DFT results

Q: What does r²SCAN give for a Zn atom (bonded to 4 O; 3.94 Å from the defect) at an O vacancy (charge +2; the missing O was bonded to 2 Ga and 2 Zn; nearest metals Zn at 1.8 Å, Zn at 2.5 Å, Ga at 2.5 Å, Ga at 2.6 Å and Zn at 3.5 Å) in underdense amorphous InGaZnO₄ of density 5.24 g/cm³ (remark: such values missed their lab check; a learned potential made the glass; includes a lasting rearrangement of the glass; the sign means little, as η is near 1)?
A: The QCC C_Q for Zn-67 is 19.7 MHz and the η (EFG) is 0.94.